Computed values

LDA gives Fe3Co3PdNi5 (Pmm2) a computed Eg of 0.0 eV.

v2-sregTM predicts that Sr2Sc2O5 (P4/mmm) (-2.25% biaxial strain in the (100) plane) has a computed Eg of 2.0 eV.

B3PW91 gives ZnBH5 (C2/c) a computed Eg of 4.1 eV.

PBEsol gives Pd2ZrPb3 (Fmm2) a computed Eg of 0.0 eV.

HSE06 gives CuAl2S3I (Cm) (+4.5% [100] uniaxial strain) a computed Eg of 2.7 eV.

r²SCAN predicts that Li2HgGeS3Se (P1) (P1 configuration, 67% heteroatomic pairs) has a computed Eg of 2.4 eV.

r2SCAN-L predicts that Ir3Pd5 (P4/mmm) has a computed Eg of 0.0 eV.

sX-LDA gives C14H12N2O4 (P-1) a computed Eg of 3.4 eV.